Computed values

When an ultrathin sheet of monoclinic VSnSe4 (P2/m) (2 ML) is calculated with PBE+D3(BJ), the average DOS within approximately ±0.2 eV of the Fermi level is 0.492 states/eV per atom, the spin polarisation of the electronic states near the Fermi level is 55.63 % and the maximum local spin moment is 0.995 μB. We ran PBEsol on rhombohedral ordered Al0.5Ga0.5F3 (R-3) and found that its calculated energy gap is 5.7 eV. We ran PBE on the (1 0 0) tetragonal LaSbTe surface (P4/nmm) (8.8 Å thick) and found that its average nearest-neighbor distance is 3.073 Å, its extent of the slab's atomic coordinates along the surface normal is 7.349 Å and its shortest interatomic distance is 2.962 Å. We ran PBE on tetragonal NiRu (P4/mmm) and found that its average DOS within approximately ±0.2 eV of the Fermi level is 1.426 states/eV per atom.